Computed values

Calculations on a freestanding sheet of InTe (indium monotelluride) (180°-twisted bilayer, Te-on-Te stacking) with hybrid DFT (HSE06) yield an electron affinity of 3.71 eV.